MgCu2SiSe4 (Pmn21, #31), copper-site mercury (HgCu), 1 in 8
functional: HSE06
remark: doubtful
calculated largest gap near E_F: 1.239 eV

Cs2CoS2F (P-3m1), K substituting for Cs, 1 in 8
functional: GW (G0W0@r²SCAN)
calculated largest gap near E_F: 1.770 eV
calculated gap between the highest occupied and lowest unoccupied levels: 1.770 eV

CsMg4As3 (P4/mmm, #123)
functional: MN15-L
calculated largest gap near E_F: 1.416 eV
calculated gap between the highest occupied and lowest unoccupied levels: 1.416 eV

spinel nickel germanate, oxygen-site chlorine (ClO), 1 in 32
functional: HSE06
calculated largest gap near E_F: 1.305 eV
calculated gap between the highest occupied and lowest unoccupied levels: 1.020 eV
M_tot per cell: 31 μ_B
maximum spin magnetic moment on a single atom: 1.741 μ_B

InGeO3 (P-31m, #162), germanium-site aluminum (AlGe), 1 in 6
functional: N12-SX
remark: doubtful
calculated largest gap near E_F: 1.348 eV

4H-SiC (P63mc), Fe substituting for Si (site 2 of 2), 1 in 16
functional: GW (G0W0@r²SCAN)
remark: doubtful
calculated largest gap near E_F: 1.180 eV
experiment: undoped SiC (4H, P63mc): band gap = 3.3 eV

Sb2Se2Te (R-3m, #166), selenium-site carbon (CSe), 1 in 14
functional: HSE06+D3(BJ)
calculated largest gap near E_F: 0.741 eV

Cd2GeAs4 (Pnma, #62), germanium-site gallium (GaGe), 1 in 4
functional: PBEsol
calculated largest gap near E_F: 0.276 eV
calculated gap between the highest occupied and lowest unoccupied levels: 0.000 eV